First-principles data

Calculations on Ca incorporated on the La sublattice in orthorhombic AuYLaSi3 [Fmmm] (1 in 4) with r²SCAN yield a length of lattice vector a of 8.216 Å, a cell length b of 8.611 Å, a unit cell dimension c of 14.26 Å, an average nearest-neighbor distance at the 12-coordinate dopant site of 3.181 Å and a per-atom volume change ΔV/V0 of -0.793 %.
Calculations on tetragonal MoTiC [I41md] with r2SCAN+SOC yield a volume per atom of 12.9 Å3/atom.
With r²SCAN, we obtain for Al incorporated on the Cd sublattice (site 2 of 2) in orthorhombic ordered Cd0.6Hg0.4S0.8Se0.2 [F222] (1 in 9) a length of lattice vector a of 5.933 Å, a cell length b of 5.940 Å, a unit cell dimension c of 29.70 Å, an average nearest-neighbor distance at the 4-coordinate dopant site of 2.286 Å and a per-atom volume change ΔV/V0 of -0.538 %.
Calculations on F incorporated on the Cl sublattice in tetragonal Na2H4BO4Cl [P4/nmm] (1 in 4) with r2SCAN+rVV10 yield a computed maximum bandgap in the neighbourhood of the Fermi energy of 5.400 eV and a computed HOMO-LUMO energy gap ΔEHL of 5.400 eV.
With PBEsol+DMFT, we obtain for a neutral Ti vacancy (next to 8 Ti) in Ti4Co3 [R-3] (28-atom cell) a largest lasting magnetic moment of any d shell in the paramagnetic regime of 0.530 Bohr magnetons and a maximum instantaneous local moment of a d shell of 1.742 Bohr magnetons.
Calculations on Nb substituting for Pt (site 1 of 2) in SnPt3Se8 [P-3m1] (1 in 9) with rVV10 yield a ΔE_sub of -0.29 eV.
With GGA-PBEsol, we obtain for a (110)-oriented surface of tetragonal AlMg3Sr4 [P4/mmm] (5.7 Å film) an electronic density of states near the Fermi level (within about 0.2 eV) of 0.961 states/eV per atom.
With DFT-LDA, we obtain for trigonal Sn2GeBr6 [P-31m] an E_f of -0.96 eV/atom.